Computed values

[r²SCAN] NaSr3TaO6 (space group R-3c): nearest neighbours (Ta–O) = 2.00 Å, nearest neighbours (Na–O) = 2.39 Å, nearest neighbours (Sr–O) = 2.52 Å
[r²SCAN] GdTa7O19 (space group P-6c2): mean phonon frequency (Gd) = 113 cm-1, mean phonon frequency (Ta) = 181 cm-1, mean phonon frequency (O) = 462 cm-1
[r²SCAN + spin-orbit coupling] AlVO4 (space group Cmcm), holes: Seebeck coefficient at 900 K (doping 1e+18 per cm³) = 765 μV/K, Seebeck coefficient at 900 K (doping 1e+19 per cm³) = 567 μV/K, Seebeck coefficient at 900 K (doping 1e+20 per cm³) = 370 μV/K, Seebeck coefficient at 900 K (doping 1e+21 per cm³) = 187 μV/K
[r²SCAN+U and HSE06] Ag2ZnMnO4 (space group P2/m): electronic permittivity = 6.68, ionic permittivity = 5.16, refractive index = 2.58, birefringence = 0.220, reflectance below the gap = 0.195, electronic polarisability = 15.0 Å³ per formula unit
[r²SCAN] SrLa5F17 (space group Cm) (remark: has imaginary modes): most imaginary phonon frequency = -27 cm-1, highest phonon frequency = 458 cm-1, highest longitudinal phonon frequency at gamma = 458 cm-1
[r²SCAN] Li2AgSn2 (space group I41/amd): resistivity at 300 K (a) = 14 μΩ cm, resistivity at 300 K (c) = 22 μΩ cm
[r²SCAN+rVV10 and r²SCAN] CaSn2Te3 (space group Immm): strongest infrared line = 23 cm-1, strongest infrared line's intensity = 1454 km/mol, total infrared intensity = 3801 km/mol, highest polar longitudinal frequency = 189 cm-1
[r²SCAN + spin-orbit coupling] AgHg2AlS4 (space group I-42m), n-type carriers (remark: The undoped crystal's own electrons and holes change the coefficient by 10 μV/K or more up to 10¹⁸ per cm³ at 900 K, and the second set's often at heavier doping and lower temperature too. Those values hang on the gap, and on giving electrons and holes the same relaxation time. r2SCAN usually makes a gap too narrow. HSE06 gives these bands a gap of 1.55 eV): highest power factor over relaxation time (300 K) = 1.5 ×10¹⁰ W/(m K² s), highest power factor over relaxation time (600 K) = 4.0 ×10¹⁰ W/(m K² s), highest power factor over relaxation time (900 K) = 7.3 ×10¹⁰ W/(m K² s)